First-principles data

With optB88-vdW, we obtain for a freestanding sheet of PbBr2 (bilayer, 0° twist, Br over deeper-lying Br) an ionization energy of 7.1 eV.
With PBE, we obtain for CuAu-type GaInP2 a volume of 24 Å³/atom.
Calculations on a sheet of WSSe (two layers, parallel, Se over S) with HSE06@PBE yield a computed band gap of 1.7 eV.
Calculations on BaSrPt2Al2 (space group Pmm2) ((1,1) superlattice) with PET-OMat-S (machine-learned potential) yield a volume of 26 Å³/atom.
Calculations on TmFe2SiGe (space group I4mm) ((1,1) superlattice) with PET-OMat-S (machine-learned potential) yield an elastic Debye temperature of 376.4 K.
With PBE+D3(BJ), we obtain for a freestanding sheet of InGaSeTe (bilayer, parallel stacking, Se over Te) (remark: doubtful) an ionization energy of 4.9 eV.
With PBE+D3(BJ), we obtain for a sheet of NbOS (two layers, turned 180°, O over Nb) a lattice constant a of 3.132 Å, a mean distance to the nearest neighbour of 2.214 Å, a height between the outermost atoms of 8.183 Å and a spacing of the two layers' centres of 5.461 Å.
With PBEsol, we obtain for a freestanding sheet of GeC (parallel-stacked bilayer, C on top of C) a computed smallest direct gap of 1.342 eV.
Calculations on PbSiGe2 (space group R3m) with PET-OMAD-S (machine-learned potential) yield an energy of formation of 0.2 eV/atom.
Calculations on ScVAlAs (space group Pmn21) with LDA (remark: doubtful: it includes the strain energy of another functional's geometry) yield an energy of formation of -0.5 eV/atom.
With PBE, we obtain for HfZrNbNiSi4 (space group Pm) ((1,1) superlattice) a density of 7.025 g/cm³, a mean distance to the nearest neighbour of 2.483 Å, a lattice constant a of 5.136 Å, a lattice constant b of 3.767 Å, a lattice constant c of 6.606 Å and a β of the conventional cell of 99.22 °.
Calculations on TiW2VC2 (space group Pm) with r2SCAN yield a density of 11.21 g/cm³, a mean distance to the nearest neighbour of 2.078 Å, a lattice constant a of 4.660 Å, a lattice constant b of 3.009 Å, a lattice constant c of 5.182 Å and a β of the conventional cell of 90.15 °.
Calculations on AlGaNP (space group Pc) (2 + 2 superlattice) with PET-MAD-S 1.6 (machine-learned potential) yield a volume of 15 Å³/atom.
With PBEsol, we obtain for Li2SrTaNbO7 (space group P4/mmm) (2 + 2 superlattice) a computed band gap of 1.6 eV.
With PBE, we obtain for AgCuIn2S4 (space group I-4) (remark: doubtful: the gap is so narrow that the bands may be crossed or inverted) a computed band gap of 0.0 eV.
Calculations on Al3Ga3Sb2As4 (space group Pm) ((1,1) superlattice) with PBEsol+D3 yield a computed band gap of 0.0 eV.
Calculations on CuPt-ordered Ga2PAs (space group R3m) with LDA (remark: doubtful: it includes the strain energy of another functional's geometry) yield an energy of formation of -0.4 eV/atom.
With PBEsol, we obtain for AlGaPAs (space group Pmm2) ((3,3) superlattice) a density of 3.912 g/cm³, a mean distance to the nearest neighbour of 2.394 Å, a lattice constant a of 3.935 Å, a lattice constant b of 3.936 Å, a lattice constant c of 16.66 Å and a mean distance from Al to its 4 nearest neighbours of 2.411 Å.
Calculations on AgAlSeS (space group P-4) ((2,2) superlattice) with PW91 yield a volume of 24 Å³/atom.
With EAM (force field), we obtain for FeCoPdNi (space group R3m) an elastic constant C44 of 44.91 GPa and a highest zone-centre vibration of the computed cell of 283.6 cm⁻¹.
Calculations on Sr2SeS (space group P4/nmm) (2 + 2 superlattice) with PBE yield a density of 4.018 g/cm³, a mean distance to the nearest neighbour of 3.037 Å, a lattice constant a of 4.376 Å, a lattice constant c of 12.36 Å, a mean distance from Se to its 6 nearest neighbours of 3.114 Å and a mean distance from S to its 6 nearest neighbours of 3.072 Å.
Calculations on Al4PAs2Sb (space group Amm2) with PBE yield a hole mass (harmonic mean over directions) of 0.230 m_e.
Calculations on Al2GaP2As (space group Imm2) with MS2 (remark: doubtful) yield a mean electron mass of 0.33 m_e.
With PBE, we obtain for CoPtCu2 (space group P4mm) a net moment of 0.5 μB/atom.